Computed values

At the PBEsol on HSE06 geometries level, a C_O center in baddeleyite-type hafnium(IV) oxide (charge -1, spin 1/2, on the O site with 4 Hf at a mean 2.20 Å, about C1 symmetry, nucleus: O with 3 Hf at 2.04 to 2.15 Å, 2.91 Å from the atom with the most spin) (remark: this charge is never the stable one) shows an isotropic ¹⁷O hyperfine coupling a of -6.82 MHz, an axial ¹⁷O hyperfine coupling b (A∥ = a + 2b) of -4.57 MHz, a quadrupole coupling eQVzz/h of ¹⁷O of -0.57 MHz and a net spin on the atom (in its Voronoi cell) of 0.031 electrons. According to PBE0-D3(BJ)//ωB97X-D3(BJ), gaseous VOCl (name: chlorooxovanadium) (remark: the singlet is spin-contaminated, so the true gap is probably about twice this) has an electronic energy of the singlet relative to the triplet of 0.34 eV. According to LAK ΔSCF on r2SCAN geometries, a Zn atom (with a share of the trapped electrons; neighbours O at 2.07, 2.12 and 2.16 Å; nearest metal Ga at 2.61 Å; 1.68 Å from the defect) at an O vacancy holding one H (charge -1; as H on metal; the missing O was bonded to 2 Ga and 1 Zn; nearest metals Ga at 1.6 Å, Zn at 1.7 Å, Ga at 2.1 Å, Ga at 3.1 Å and Zn at 3.5 Å) in amorphous InGaZnO4 (cooled at 3 K/ps) (remark: not checked against measurements; a learned potential made the glass; it may ionize in a larger cell; metals trap two of the electrons, and in HSE06 such forms are almost never as stable as charge +1; without the cell's charged background, about 0.2 eV higher per unit of positive charge) has a core-level Zn 2p binding-energy shift (relative to its element's mean in the defect-free film) of 0.06 eV. At the transition-state theory on optB88-vdW//r2SCAN+rVV10 level, the reaction [C2H5O]* + HfCl4 → Cl* + [C2H5O]HfCl3 at a full inhibitor layer of ethanol (bound by EtOH → C2H5O* + ½ H2; 5.9 per nm²) on Mo(110) (clean surface) (cell footprint 1.54 nm², gas pressure set to 10 Pa) (remark: not checked against measurements; from a constrained structure, not a true saddle; the separated products may be too high; the top may be a constrained point on the way into the layer; with estimated vibrations) shows a log10 of the net rate per site in s⁻¹, ignoring competing reactions (150 °C) of -6.8, a log10 of the net rate per site in s⁻¹, ignoring competing reactions (250 °C) of -5.5 and a log10 of the net rate per site in s⁻¹, ignoring competing reactions (350 °C) of -4.7. At the r2SCAN+rVV10 level, a surface Si atom (bonded to 4 Ni and Si, and to Si of the adsorbate; 0.1 Å above the adsorbate-free surface's top heavy atom) beside intact adsorbed SiH3 on bare NiSi(010), in the setting Pnma, whose b is the shortest axis (coverage 0.89 per nm²) (remark: the thin slab distorts; the surface is metastable, as it has a lower form; at best metastable, as a reacted form is lower) shows a shortest bond length Si-Ni of 2.27 Å, a longest bond length Si-Ni of 2.64 Å, a bond length Si-Si of 2.47 Å and a bond length Si-Si (to the adsorbate) of 2.33 Å. At the r2SCAN-D4//PBE0-D3(BJ) level, the gas-phase reaction TeH(NEt2) → TeH(NHEt) + C2H4 (remark: not checked against measurements) shows an activation enthalpy at 298 K (one step) of 229.9 kJ/mol. According to harmonic transition-state theory on optB88-vdW//rev-vdW-DF2, the dissociation of Al(iPr-AMD)(C2H5)* into Al(C2H5)* and iPr-AMD* on the Al/Ni-terminated NiAl(110) surface (iPr-amd: N,N'-diisopropylacetamidinate) (remark: the same calculation in rev-vdW-DF2 missed its lab check on barriers) has a log10 of the forward rate constant in s⁻¹ (200 °C) of 0.8, a log10 of the forward rate constant in s⁻¹ (300 °C) of 2.9, a log10 of the forward rate constant in s⁻¹ (400 °C) of 4.4 and a log10 of the backward rate constant in s⁻¹ (300 °C, per site at unit coverages) of 6.0. According to r2SCAN + Boltzmann transport with electron-phonon scattering, elemental potassium (K) [#225] (remark: this method missed its lab check on Hall coefficients for a constant mean free path) has an ordinary weak-field Hall coefficient at 295 K (negative if electron-like) of -4.80 ×10⁻¹⁰ m³/C and a phonon-limited Hall mobility at 295 K of 150 cm²/(V s). At the G0W0@r2SCAN + r2SCAN relaxation energies level, an As_Ta center in ferroelectric lithium metatantalate (remark: the host's gap is unsure; the carriers probably lie mostly on the host's atoms; not converged with the cell's size; not checked against measurements) shows a transition level above valence band (0/-2) of 3.97 eV. At the RPBE//rev-vdW-DF2 level, OH* → H* + O* on Si-terminated NiSi2(111) (remark: not checked against measurements) shows a reaction energy (each species adsorbed separately) of 0.75 eV. At the DFT (r2SCAN) level, a Ga atom (bonded to 5 O; to 4 O without the defect; 3.44 Å from the defect) at an O vacancy (charge +2; the missing O was bonded to 2 In and 2 Ga; nearest metals In at 2.2 Å, Ga at 2.4 Å, In at 2.5 Å, Ga at 2.6 Å and Ga at 3.4 Å) in amorphous InGaO_x (In/Ga = 3/1) (remark: such values missed their lab check; a learned potential made the glass; includes a lasting rearrangement of the glass; the sign means little, as η is near 1) shows a quadrupole coupling C_Q of ⁷¹Ga of -12.2 MHz and a field-gradient asymmetry η of 0.96. According to DFT-PBEsol, the MgO(100)-supported Sn_4 cluster (bare support) (lowest-lying isomer found, unreacted with the support) (remark: the same calculation in r2SCAN+rVV10 missed its lab check; the program warned about an electronic state; the flat form isn't level) has a binding energy per atom against free atoms (positive if bound) of 2.89 eV. According to dielectric-dependent range-separated hybrid r2SCAN, Te-substitutional P in freestanding ML 2H-WTe2 has a most stable charge with Fermi level in mid gap of -1 e, a highest stable charge of 1 e and a lowest stable charge of -1 e. According to hybrid DFT (HSE06), B on C's site in 3C-SiC [F-43m] (remark: a lower state may be missing; a further charge may be stable; not checked against measurements) has a highest stable charge of 1 e and a lowest stable charge of -1 e. At the PW6B95-D3(BJ)//ωB97X-D3(BJ) level, the gas-phase reaction Al(CH3CH(CH3)O)(CH3)2 + Si(OOH)(OSiH3)3 → Al(OOSi(OSiH3)3)(CH3)2 + CH3CH(CH3)OH (second reactant: a molecular model of a hydroperoxide; surface modeled: silica) (remark: not checked against measurements; the new group bends back onto the metal, which a surface may not allow) shows a reaction enthalpy at 298 K of -52.7 kJ/mol. According to ωB97M-V without VV10//ωB97X-D3(BJ), gaseous TaOI2 (name: diiodooxotantalum) has a dipole moment of 1.93 D. At the HSE06-D3(BJ)//r2SCAN+rVV10 level, the etch step CH3Cl(g) → CH3 (on 1 O) + Cl (on 1 Sn) (CH3Cl breaking its C-Cl bond) on clean (110) face of SnO2 in the tetragonal rutile structure (periodic slab with a lateral area of 1.29 nm²) (remark: sensitive to the slab's thickness) shows a calculated gap of the thin slab with its surface states (before the step) of 2.39 eV, a highest occupied level of the slab (before the step, relative to vacuum) of -8.66 eV, a lowest unoccupied level of the slab (before the step, relative to vacuum) of -6.28 eV, a calculated gap of the thin slab with its surface states (at the transition state) of 2.24 eV and a calculated gap of the thin slab with its surface states (with the products adsorbed) of 2.32 eV. At the r2SCAN+rVV10 level, the reaction PH3(g) → PH2* + H* (dissociative adsorption; PH2 goes to the Ge atom and H to the P atom) at the two atoms of one dimer (bare Ge and bare P) on clean Ge(001)-2×1 (2.56 nm² cell) shows a length of the new P-Ge bond in the product of 2.35 Å and a length of the new H-P bond in the product of 1.42 Å. According to ωB97M-V//ωB97X-D3(BJ), the formation of the SnI2⁺/F⁻ ion pair (cation rearranged) in electron collisions with free SnFI2 molecules (remark: not checked against measurements) has a thermochemical threshold energy at 0 K of 8.59 eV. At the scalar-relativistic r2SCAN level, an isolated neutral Ni–Tc atom pair (lowest state found, referenced to the free atoms) (remark: not checked against measurements) shows an interaction energy (0.3 Å apart) of 7744.4 eV, an interaction energy (0.35 Å apart) of 5199.1 eV, an interaction energy (0.4 Å apart) of 3607.7 eV, an interaction energy (0.45 Å apart) of 2569.2 eV, an interaction energy (0.5 Å apart) of 1883.1 eV and an interaction energy (0.6 Å apart) of 1016.2 eV. According to transition-state theory on rev-vdW-DF2//r2SCAN+rVV10, tetrakis(dimethylamido)hafnium adsorbed on a full inhibitor layer of dichlorodimethylsilane (bound by SiMe2Cl2 + H* → SiC2H6Cl* + HCl; 2.6 per nm²) on NH2/NH-terminated amorphous Si3N4 (4.3 NH2/nm², 4.3 NH/nm²) (lateral cell area: 1.16 nm²) (remark: not checked against measurements; one patch of a glass that a learned potential made; the slab has a lower form; with estimated vibrations) has a log10 of the rate constant of molecular desorption in s⁻¹ (150 °C) of 12.4. According to LDA on r2SCAN+rVV10 geometries, a free-standing (11-20) film of 6 cation layers cut from α (corundum, R-3c) Al2O3 (indexed on a 4.8 × 4.8 × 13.0 Å cell, with 4 HF taken up on each face per 36 Å² cell) (remark: not checked against measurements; some molecules are loosely bound and turn easily; sensitive to the arrangement of H) has a magnitude of the difference between its faces' vacuum levels of 0.01 eV. At the DFT-PBEsol level, randomly placed Y atoms on Al sites in Al2Y [#227] (Al-site fraction 9%, overall site fraction 5.9/100) shows a density of states at the Fermi level of 0.60 states/(eV atom). At the optB88-vdW//r2SCAN+rVV10 level, the reaction OH* + phenol → OPh* + H2O on amorphous SiO2 with 4.1 OH per nm² (1.45 nm² cell) (remark: r2SCAN+rVV10 missed its lab check on barriers; one patch of a glass that a learned potential made; the slab has a lower form) shows a transition-state energy (relative to the separated reactants) of 0.20 eV. According to HSE06 (relaxed in HSE06), self-trapped holes (peroxide, charge state +2) in amorphous In-Zn-O (In:Zn = 1:2) (on atoms within a few Å of an O site at the top of the valence band, originally bonded to Zn at 1.92 Å, Zn at 1.94 Å, In at 2.09 Å, Zn at 2.10 Å) (remark: a learned potential made the glass; not checked against measurements, and a related check on crystals missed; one site in one model) has an effective correlation energy U of -0.55 eV. According to RPBE ΔSCF on r2SCAN+rVV10 geometries, a surface Ir atom (bonded to 9 Ir, and to O of the adsorbate; 1.2 Å below the adsorbate-free surface's top heavy atom; one of 2 alike) beside intact adsorbed SO2 on p(2×2)-O/Ir(111) (0.25 ML, fcc hollow) (adsorbed at a surface density of 0.98 × 10¹⁴ per cm²) (remark: a bond of the surface opens) has a core-level Ir 4f7/2 binding energy (from the Fermi level, calibrated to one measured line) of 60.62 eV and a core-level Ir 4f7/2 binding-energy shift (relative to the substrate's own line) of -0.19 eV. At the DFT (r2SCAN) level, an O atom (bonded to 2 Ga and 1 Zn; 2.80 Å from the defect) at an O vacancy holding one H (charge +1; as H on metal; the missing O was bonded to 1 In and 3 Ga; nearest metals Ga at 1.6 Å, Ga at 2.3 Å, In at 2.4 Å, Ga at 2.5 Å and Ga at 3.1 Å) in amorphous In-Ga-Zn oxide (In:Ga:Zn = 1:3:2) (remark: such values missed their lab check; a learned potential made the glass) shows a quadrupole coupling C_Q of ¹⁷O of 4.60 MHz and a field-gradient asymmetry η of 0.83. At the r2SCAN+rVV10 level, one Ne atom in a-SiOCN containing 11 at.% H (Si40O40N18C10H14 cell) (at the bottleneck of one simulation cell, in a ring of 11 Si, 2 C, 2 N and 7 O atoms, centered 2.25 Å from the nearest atom of the unperturbed glass, shortest contact Ne–H 2.30 Å) (remark: the glass is a bond-switching model; the top is approximate, as no saddle converged) shows a length of the hop over the barrier of 4.5 Å, a largest net move of an atom of the glass in the hop over the barrier of 0.0 Å, a barrier of that single hop from its shallower side (at coarser settings) of 0.08 eV and a barrier of that single hop from its deeper side (at coarser settings) of 0.08 eV. According to transition-state theory on ωB97M(2)//PBE0-D3(BJ), the gas-phase reaction Sn(OMe)4 + NH3 → Sn(NH2)(OMe)3 + MeOH (remark: not checked against measurements; the saddle lies below the separated products; the reactants first form a complex; the barrier from the reactants' complex may be much higher) has a log10 of the rate per molecule in s⁻¹ under 100 Pa of the co-reactant (200 °C) of 1.2, a log10 of the rate per molecule in s⁻¹ under 100 Pa of the co-reactant (300 °C) of 1.4 and a log10 of the rate per molecule in s⁻¹ under 100 Pa of the co-reactant (400 °C) of 1.6. According to transition-state theory with Eckart tunneling on ωB97M-V//ωB97X-D3(BJ), the gas-phase reaction Hf(CH3O)3Cp + C6H5OH → Hf(OC6H5)(CH3O)2Cp + CH3OH (second reactant: a molecular model of a phenolic hydroxyl; surface modeled: an oxidised carbon mask, or a resist) (remark: not checked against measurements; overstated, as the saddle lies below the reactants) has a log10 of the rate constant in cm³ molecule⁻¹ s⁻¹ (100 °C, high-pressure limit) of -14.2, a log10 of the rate constant in cm³ molecule⁻¹ s⁻¹ (200 °C, high-pressure limit) of -14.7, a log10 of the rate constant in cm³ molecule⁻¹ s⁻¹ (300 °C, high-pressure limit) of -15.1 and a log10 of the rate constant in cm³ molecule⁻¹ s⁻¹ (400 °C, high-pressure limit) of -15.3. At the HSE06-D3(BJ)//r2SCAN+rVV10 level, the reaction Mg(acac)2* → Mg vacancy + Mg(acac)2(g) at a top Mg atom (originally bonded to 5 F) on (110)-oriented MgF2 surface (lateral cell area of 1.58 nm²) (remark: not checked against measurements; a state may be metastable) shows a desorption energy of the etch product of 4.55 eV. According to PBEsol (partly with r2SCAN force constants) + T-matrix and Boltzmann transport, P on O's site in beta-Ga2O3 [C2/m] (threefold (two tetrahedral Ga neighbors) O site, charge +1, P relaxed off the site, no free-carrier scattering, 1e20 defects/cm³, axes b < c < a) (remark: the same calculation in r2SCAN missed its lab check on dopants that give free carriers; the defect's scattering is probably a little low) has a lattice thermal conductivity at 300 K (along a) of 10.6 W/(m K), a lattice thermal conductivity at 300 K (along b) of 16.3 W/(m K) and a lattice thermal conductivity at 300 K (perpendicular to a and b) of 13.7 W/(m K).